First-principles data

| compound | case | method | remark | Na–O distance (attacked atom to leaving atom) [Å] | Na–H attack distance (target atom to the attacking atom of the molecule) [Å] | distance of the transferred hydrogen from the incoming molecule's attacking hydrogen [Å] | O···H distance (leaving atom to transferred atom) [Å] |
|---|---|---|---|---|---|---|---|
| a-Na2Si2O5 | reaction Na-O + H2 → Na-H + H-O of one molecule with one Na-O bond, at one 2.24 Å bond picked as typical, with the attacked Na bonded to 5 O, and the leaving O to 1 Si and 3 Na at angles of 86°, 116° and 120° to the bond, in the product | r²SCAN+rVV10 | a learned potential made the glass; other bonds change too; the attacked bond doesn't fully break | 2.36 | 2.09 | 3.83 | 1.04 |